DFT results

copper thiophosphate [Pmn2$_1$], vanadium incorporated on the Cu sublattice, site 2a at 0 0.15 0 | DD-RSH-CAM | (-/+) charge transition level above the VBM: 2.02 eV | (-/+) charge transition level below the CBM: 0.56 eV
SnPt$_4$Ca [F-43m] | r2SCAN | principal component of the electric field gradient at the platinum site: -29.3 ×10²¹ V/m² | electric field gradient asymmetry η at the platinum nucleus: 0.00